crystal & system & functional & remark & transition level above valence band of Si (+1/-1) [eV] \\
\hline
near-interface H interstitial in SiO$_{2}$/Si(110) & d = 7.7 Å into Si from interface 1, 2-fold Si coordination for q = +1, 1-fold for q = -1 & TASK & one site in one model; the same calculation in HSE06 missed its lab check & 0.63 \\